Crystal, Space group, System, Functional, Remark, Result
reduced-density amorphous InGaZnO4 (ρ = 5.53 g cm⁻³), -, "Ga atom (bonded to 4 O; 3.04 Å from the defect) at an O vacancy holding one H (charge -1; as H on metal; the missing O was bonded to 3 In and 1 Ga; nearest metals Zn at 1.4 Å, In at 1.8 Å, In at 2.3 Å, Ga at 3.0 Å and Ga at 3.5 Å)", LAK on r²SCAN geometries, "such values missed their lab check; a learned potential made the glass; metals trap two of the electrons, and in HSE06 such forms are almost never as stable as charge +1; includes a lasting rearrangement of the glass", ⁷¹Ga NMR quadrupolar coupling parameter C_Q -7.1 MHz
amorphous SiO2 surface bearing 4.1 OH groups per nm², -, "(cyclopentadienyl)tris(dimethylamido)hafnium adsorbed on a full inhibitor layer of butylphosphonic acid (bound by BuPO3H2 + OH* → PC4H10O3* + H2O; 3.4 per nm²), less one molecule per cell,, 1.45 nm² surface unit cell", ωB97M-V//r²SCAN+rVV10, not checked against measurements; one patch of a glass that a learned potential made; the slab has a lower form, "molecular E_ads, negative for exothermic adsorption -1.21 eV"
polar orthorhombic Hf0.5Zr0.5O2 with Ce substituting for 9.38% of the cations, -, "fully relaxed, one Zr15Hf14Ce3O64 special quasirandom structure (SQS), single-domain, x_1 along the long axis and x_3 along P, with P referenced to fluorite", DFT-PBEsol, not checked against measurements, elastic stiffness coefficient c44 (Voigt notation) 81 GPa; elastic stiffness coefficient c55 (Voigt notation) 80 GPa; elastic stiffness coefficient c66 (Voigt notation) 115 GPa
Si-I, -, "Ge at a substitutional site complexed with C in an interstitial position (Ge_Si–C_i), charge +1, spin 1/2, about Cs symmetry, nucleus: Si with 4 Si at 2.29 to 2.36 Å, 3.39 Å from the atom with the most spin, mean of 2 alike", r²SCAN on HSE06 geometries, sensitive to the k-mesh, local spin population from Voronoi analysis 0.040 electrons
AlN, P63mc, "In substituting for Al at an IDB*-type inversion domain boundary on (10-10), defect charge of 0", PBEsol on r²SCAN geometries, not checked against measurements, "ΔE_seg (site adjacent to the fault plane, nearest position, negative = segregation favored) 0.072 eV; minimum segregation energy among sites near the fault, negative if attractive -0.003 eV"
gas-phase dissociative ionization e⁻ + AlH(OSiMe3) → Al(OSiMe3)⁺ + H + 2 e⁻, -, -, CCSD(T)//ωB97X-D3(BJ), not checked against measurements, minimum energy thermochemically required for the reaction at 0 K 10.01 eV
the gas-phase dissociative electron attachment e⁻ + Zn(CH2tBu)Cl → ZnCl + CH2tBu⁻, -, -, ωB97M-V//ωB97X-D3(BJ), not checked against measurements, minimum energy thermochemically required for the reaction at 0 K 3.00 eV
HfO2, Pca21, "vacancy of O next to a vacancy of O, in its lowest form at each charge", DFT-r2SCAN, the pair may not be bound; not checked against measurements, "relaxation volume in charge state +4 with the Fermi level at the valence band maximum 0.4 Å3; ΔV_rel (q = +4, E_F = E_C) 7.5 Å3; ∂E^f/∂ε_biax, (001) plane, tensile ε > 0, q = +4, E_F = VBM 31 meV/%; rate of change of formation energy with axial tensile strain, stress applied along [100] only, charge +4, electron chemical potential at the valence band maximum 15 meV/%"
"Pt (111), bare", -, "MoO2Cl2 adsorbed on a full inhibitor layer of trimethoxy(propyl)silane (bound by Si(nPr)(OMe)3 → SiC6H15O3* + ½ H2; 1.8 per nm²), less one molecule per cell,, 1.67 nm² surface unit cell", transition-state theory on r²SCAN+rVV10, not checked against measurements; with estimated vibrations, molecular desorption activation energy from the local Arrhenius slope at 400 °C 1.95 eV; log10 of the frequency factor for molecular desorption in s⁻¹ at 400 °C 17.4; log10 of the molecular desorption rate constant in s⁻¹ at 250 °C -1.4; log10 of the molecular desorption rate constant in s⁻¹ at 400 °C 2.8; log10 of the molecular desorption rate constant in s⁻¹ at 550 °C 5.4
amorphous In-Ga mixed oxide with a molar In-to-Ga ratio of 3:1, -, "O atom (bonded to 3 In and 1 Ga; 2.89 Å from the defect) at an O vacancy holding one H (charge +1; as H on metal; the missing O was bonded to 2 In and 2 Ga; nearest metals Ga at 2.0 Å, In at 2.1 Å, Ga at 2.3 Å, In at 2.7 Å and Ga at 3.3 Å)", HSE06 on r²SCAN geometries, such values missed their lab check; a learned potential made the glass, C_Q(¹⁷O) -4.41 MHz
solid In(CH2tBu)(acac)(Me) (CH2tBu has SMILES CC(C)(C)[CH2-]), -, "molecular crystal, space group P21/c, 4 formula units per primitive cell", rev-vdW-DF2, "this method missed its lab check on differences between like compounds; melting and decomposition are ignored; this method overstates metal-organics' vapor pressures, on average over tenfold; this functional's sublimation energies depend on the pseudopotentials", vapour pressure at 25 °C expressed as log₁₀(p/Pa) -0.2; vapour pressure at 75 °C expressed as log₁₀(p/Pa) 2.4; vapour pressure at 125 °C expressed as log₁₀(p/Pa) 4.3; T_sub(P_vap = 1 Torr) 343 K
adsorbed Mo cluster of size n = 3 on Co(0001), -, "lowest-energy structure found, unreacted with the surface", r²SCAN+rVV10, this method missed its lab check, binding energy per atom relative to isolated adatoms (positive = bound) 0.94 eV; energy to remove one atom from the cluster as an isolated adatom 1.47 eV; ΔE per atom relative to bulk metal 1.66 eV; energy released per atom on forming the adsorbed cluster from free gas-phase atoms (positive if exothermic) 4.33 eV
gas-phase reaction SiCl3OCH(CH2N(CH3)2)(CH3) → SiCl3OCH(CH2NCH3)(CH3) + CH3, -, -, rev-vdW-DF2//PBE0-D3(BJ), not checked against measurements, enthalpy change for the reaction at 298 K 301.0 kJ/mol
rock-salt MgO with 1 Be for Mg in 16 formula units, -, "(001) film at 0% biaxial strain, space group R3m, pseudocubic axes a ≤ b, single domain at 0 K and fixed strain", r²SCAN+rVV10 with PBEsol's Born charges and ε∞, "this method missed its lab check; r2SCAN+rVV10 misses the rise in permittivity seen in real (Be,Mg)O films", static relative permittivity ε_r (lowest principal value) 9.60; middle principal value of the diagonalised static permittivity tensor 9.60; largest eigenvalue of the static dielectric tensor 10.2
InGaZnO4 (R3m) containing 3.1×10²¹ cm⁻³ of B_Ga defects (25% of Ga sites), -, "crystal with Ga and Zn in separate layers, periodic array of neutral dopants, at the undoped r2SCAN lattice, site symmetry 3m, no spin-orbit coupling", TASK on r²SCAN geometries, not checked against measurements, calculated forbidden energy gap of the dopant-free host 2.669 eV; calculated E_LUMO − E_HOMO of the doped cell over the sampled k-points 2.144 eV
"Σ3 [1-10](112) symmetric tilt grain boundary in RhAl of CsCl type, doped with B on an interstitial site", -, one impurity atom per 0.87 nm², DFT-PBEsol, not checked against measurements, "E_seg at the most stable site, relative to a bulk RhAl interstitial site (negative = bound) -2.35 eV"
a 6-atom Sn cluster on W(110), -, "lowest form found, unreacted with the surface", r²SCAN+rVV10, "this method missed its lab check; a larger cell may hold a lower, longer shape", binding energy per atom relative to isolated adatoms (positive = bound) 0.12 eV; energy to remove one atom from the cluster as an isolated adatom 0.08 eV; energy released per atom on forming the adsorbed cluster from free gas-phase atoms (positive if exothermic) 4.81 eV; fragmentation energy into adsorbed clusters of 4 and 2 atoms -0.15 eV; fragmentation energy into adsorbed clusters of 3 and 3 atoms -0.12 eV
T-phase (P42/nmc) ZrO2 (100) film with 6 layers of metal ions and vacuum on both sides, -, "orientation given in the axes of a 3.6 × 3.6 × 5.2 Å cell, both faces clean", one-shot HSE06 on r²SCAN+rVV10 orbitals and geometries, not checked against measurements, energy of the uncleaved crystal above the bulk monoclinic phase (space group P21/c) 96.6 meV per cation
"bare TiN(100) vs. a-SiO2, σ(OH) = 4.1 nm⁻²", -, "initial uptake of tricarbonyl(trimethylenemethane)ruthenium after the inhibitor hexanethiol (100 Pa; a full layer wherever it stays), precursor pressure at the surface 10 Pa", transition-state theory on optB88-vdW//r²SCAN+rVV10 (no better than guessing on published processes), "r2SCAN+rVV10 missed its lab check on sticking probabilities; first steps on ideal surfaces, not a film's selectivity; one patch of a glass that a learned potential made; the limits are for a further step that takes 1 s or no time; the reference surface relaxed to a lower form; the slab has a lower form; this approach missed its lab check on selectivity; uptake on TiN(100) may be too low", "lower bound on log10 of the TiN(100):SiO2 uptake-rate ratio at 250 °C -64.3; lower bound on log10 of the TiN(100):SiO2 uptake-rate ratio at 350 °C -54.1; log10 of the TiN(100)/SiO2 uptake rate ratio, upper limit, at 250 °C -62.0; log10 of the TiN(100)/SiO2 uptake rate ratio, upper limit, at 350 °C -50.1"
transition state of the gas-phase abstraction reaction between Zn(C2H5)2 and CH3 to give Zn(CH3CH)(C2H5) and CH4, -, doublet reaction channel, ωB97X-D3(BJ), -, imaginary frequency magnitude 1620 1/cm; Hirshfeld partial charge summed over the first reactant's atoms 0.03 e; net spin population (α − β) on the first reactant moiety 0.47
NiAl, Pm-3m, "free-standing 0.72 nm thick (100) film, 5 atomic layers, both faces Al-terminated, with 6.1 Cl atoms/nm² adsorbed in an ordered layer on the top face, 300 K, current along [010]", RPBE on rescaled r²SCAN geometries, not checked against measurements; for the clean film: a slightly lower magnetic state may exist, ballistic conductance relative to the clean film along the same crystal direction 0.637
dissociative electron attachment to gas-phase PtOCl yielding PtCl⁻ + O, -, -, PBE0-D3(BJ)//ωB97X-D3(BJ), not checked against measurements; a ground state's spin is unsure, minimum energy thermochemically required for the reaction at 0 K 1.79 eV
fluorite-type CoSi2, -, Co-site Sn (Sn_Co), DFT-r2SCAN, not checked against measurements, triply degenerate eigenvalue of the elastic dipole tensor (> 0 for dilatation of the crystal) 24.6 eV
interstitial H in amorphous In-Ga-Zn oxide (In:Ga:Zn = 2:1:2), -, mean over samples, HISS, a learned potential made the glass; not checked against measurements, energy below the CB edge at which the formation energies of the most stable +1 site and the most stable -1 site cross (hydride only for charge -1) -0.75 eV